Calculated properties

With DFT-PBEsol, we obtain for LaAlGe (I41md) a density of states within about 0.4 eV of the Fermi level of 0.310 states/eV per atom. Calculations on ordered NiGe0.5Si0.5 (Pmn21) with DFT-PBEsol yield a formation energy of -0.48 eV per atom. With DFT-PBE, we obtain for the (110) surface of B2 AlPd (Pm-3m) (6.5 Å film) a work function of 4.70 eV. Calculations on the (010) surface of Pt2SSe2Te (Cm) (3.8-Å-thick slab) with DFT-r2SCAN yield a theoretical band gap of 0.74 eV.